{"formula": "Mg5Rh2", "sg": "R-3m", "xc": "r2SCAN meta-GGA", "Re ε_r at 633 nm wavelength": -6.4, "imaginary part of the dielectric constant at a wavelength of 633 nm": 15}
{"formula": "Rb₄SnS₄", "sg": "P4̄3n, No. 218", "xc": "r²SCAN+rVV10", "minimum Sn–S interatomic distance [Å]": 2.39, "minimum Rb–S interatomic distance [Å]": 3.29}
{"formula": "Cs₂NaSe₂", "sg": "C2/m, No. 12", "xc": "r²SCAN+rVV10", "energy above the hull (EAH) [meV/atom]": 69, "cohesive energy E_c [eV atom⁻¹]": 2.82, "mass per unit volume [g cm⁻³]": 4.06}
{"formula": "TiRuRhPt", "sg": "Pmmm", "xc": "r2SCAN meta-GGA", "unscreened Drude ħω_p [eV]": 5.96, "smallest principal Drude plasma energy ħω_p [eV]": 5.58, "position of the lowest plasmon resonance [eV]": 11.98, "solar absorptance of an opaque sample [%]": 34, "daylight transmittance of a 10 nm film [%]": 8, "spectral extent of optical hyperbolicity [eV]": 0.00}
{"formula": "Hf₂Fe", "sg": "Fd3̄m, No. 227", "xc": "r2SCAN meta-GGA", "remark": "metallic, and in good metals electrons carry most of the heat", "K/G": 2.26, "longitudinal elastic wave velocity (v_l) [km/s]": 3.94, "transverse elastic wave velocity v_t [km/s]": 2.08, "average speed of sound [km/s]": 2.33, "θ_D [K]": 263, "κ_L,min [W/mK]": 0.65}
{"formula": "MnBr₂Cl₂", "sg": "C2/c, No. 15", "xc": "r²SCAN+U+rVV10 shifted to the HSE06 gap", "refractive index at 589 nm for light polarized at 34° to a": 0.22, "refractive index (589 nm, 22° from c)": 1.77, "index of refraction along b at a wavelength of 589 nm": 2.75}
{"formula": "CoIrPt14", "sg": "Amm2", "xc": "r2SCAN meta-GGA", "computed SOC-corrected band gap [eV]": 0.00}
{"formula": "Sr₆Ca₂Mn₅Fe₃O₂₄", "sg": "P2, No. 3", "xc": "r²SCAN+U", "electronic DOS at the Fermi energy [per eV per atom]": 0.080}